According to DFT-r2SCAN, Sr4Zr3O10 (Pbca) has an E above hull of 5 meV/atom, a cohesive energy E_c of 6.61 eV/atom and a volumetric mass density of 5.27 g/cm3. According to DFT-r2SCAN, monoclinic O8 Pd3 Sr2 (C2/m) has a minimum Pd–O interatomic distance of 1.98 angstrom and a minimum Sr–O interatomic distance of 2.39 angstrom. At the DFT-r2SCAN level, Mg6PdIn5 (Cmmm) shows a palladium 4d density of states at the Fermi energy per eV per palladium atom of 0.16, an indium 5s density of states at the Fermi energy per eV per indium atom of 0.10 and an indium 5p density of states at the Fermi energy per eV per indium atom of 0.44. According to DFT-r2SCAN, monoclinic Au6 Ga2 Sr1 (C2/m) has an absolute value of the nuclear quadrupole coupling constant of gallium of 10.7 MHz and a highest Ga NQR frequency of 5.35 MHz. At the r2SCAN+U+rVV10 level, trigonal Cr1 I6 Sc1 (P-31m) shows an effective mass of electrons of 9.00 m0. At the r2SCAN+rVV10 level, monoclinic F6 Hg3 Se2 Ta1 (C2/m) shows an E above hull of 17 meV/atom, a cohesive energy E_c of 3.83 eV/atom, a volumetric mass density of 7.25 g/cm3 and a ΔE_f with SOC of -2.049 eV/atom. According to DFT-r2SCAN, monoclinic O6 Pt1 Sr2 Te1 (C2/m) has a band gap pressure coefficient of 37.2 meV/GPa, a calculated V(dE_g/dV) of -4.48 eV, a calculated volume deformation potential of the minimum direct band gap of -4.50 eV and a bulk modulus B of 120 GPa. At the DFT-r2SCAN level, monoclinic O1 Sc3 Zn1 (C2/m) shows an ε″ (interband, 0.5 eV) of 59, an ε″ (interband, 0.75 eV) of 47, an ε″ (interband, 1 eV) of 35, an ε″ (interband, 1.25 eV) of 25, an ε″ (interband, 1.5 eV) of 18 and an ε″ (interband, 2 eV) of 13. According to DFT-r2SCAN, 193Ir Mössbauer spectroscopy of tetragonal Fe1 Ir9 Rh2 (P4/mmm) has an average isomer shift relative to Ir metal of 0.28 mm/s. According to r2SCAN + spin-orbit coupling, triclinic Br1 Cl1 I1 (P1) has a valence-band spin splitting Δ_v of 35 meV, a linear spin-splitting coefficient for holes of 0.30 eV Å, a spin-splitting energy ΔE (CB) of 37 meV and a conduction-band spin-splitting constant α of 0.20 eV Å. At the DFT-r2SCAN level, 121Sb Mössbauer spectroscopy of trigonal ordered Hf0.75Ti0.25Sb0.5P0.5 (P3m1) shows a ⟨δ⟩ relative to InSb of 1.41 mm/s. According to DFT-r2SCAN, rhombohedral Eu1 F6 Na3 (R-3) has a magnetisation μ_0M of 0.46 T. At the DFT-r2SCAN level, tetragonal La1 Ru4 Sc5 (P4/mmm) shows a wavelength at the reflectance minimum of 430 nm and a reflectance at the dip minimum of 41 %. According to DFT-r2SCAN, the 99Ru Mössbauer spectrum of NbV6Ru5 (Cmmm) has an average isomer shift relative to Ru metal of 0.09 mm/s. At the DFT-r2SCAN level, monoclinic Ge1 Rh1 (P21/c) shows a real permittivity ε′ at 633 nm of 9.9 and an imaginary part of the relative permittivity at 633 nm of 21. At the DFT-r2SCAN level, RbPtPb (C2/m) shows a free-carrier plasma frequency of 3.34 eV, an rms electron group velocity at E_F of 7.05 ×10⁵ m/s, a resistivity–mean free path product (ρλ) of 33.5 ×10⁻¹⁶ Ω m², a lowest Drude plasma frequency of 1.08 eV, a highest plasma frequency ω_p in any direction of 5.38 eV and a product of bulk resistivity and mean free path (ρ_0λ) along the optimal axis of 13.8 ×10⁻¹⁶ Ω m².